Simulation summary

## AlMe2Cl adsorbed on amorphous SiO2 with 4.1 F per nm², coverage 0.69 per nm², intact
RPA+rSE@PBEsol//r²SCAN+rVV10 results
remark: not checked against measurements; one small patch, and a learned potential made the glass; counts from the monomer, though the vapour can be largely dimers; the surface is metastable, as it has a lower form; at best metastable, as a reacted form is lower in r2SCAN+rVV10
electronic adsorption energy ΔE_ads, exothermic negative: -0.62 eV